First-principles data

RbKCl₂ (Fm3̄m) by DFT-LDA -> bulk modulus 28 GPa; vs measured: K0.5Rb0.5Cl (alloy, rock salt, Fm-3m): bulk modulus 16.9 GPa (300 K, adiabatic, from single-crystal constants, resonance)
InB₃As₂Sb₂ (R3m) by PET-MAD-S 1.6 (machine-learned potential) -> bulk modulus 88 GPa
LaCuGa₂Al₄ (P4/mmm) by HSE06 hybrid DFT -> bulk modulus 84 GPa
MgZn3O2S2 (C2) by HISS -> bulk modulus 106 GPa
Ta2ZrCN2 (P3m1) by HSE06 hybrid DFT -> bulk modulus 320 GPa
BeCdHgTe₃ (Cm) by PET-OMAD-S+D3(BJ) (machine-learned potential) -> bulk modulus 51 GPa
Hg₃MgSe₄ (R3m) by PET-OMat-S (machine-learned potential) -> bulk modulus 42 GPa
SnSi₇Ge₂ (Cm) by DFT (PBEsol) -> bulk modulus 81 GPa
Pt₄TeS₃ (Pm) by rVV10 -> bulk modulus 43 GPa
WMo3C4 (P-6m2) by PET-OMAD-S (machine-learned potential) -> bulk modulus 334 GPa
D03 Mg₃Y by r2SCAN meta-GGA -> bulk modulus 43 GPa
BaAuNiGa (R3m) by MACE-MPA-0 (machine-learned potential) -> bulk modulus 51 GPa
LiLuPtSn (F-43m) by SG4 -> bulk modulus 111 GPa
In2Sc2AlN5 (R3m) by PET-OMat-S (machine-learned potential) -> bulk modulus 187 GPa
TaW₂MoAs₄ (Amm2) by PET-MAD-S 1.6 (machine-learned potential) -> bulk modulus 186 GPa
NbV₃Au₄Al₄ (C2/m) by MACE-MPA-0 (machine-learned potential) (remark: not the ground state) -> bulk modulus 133 GPa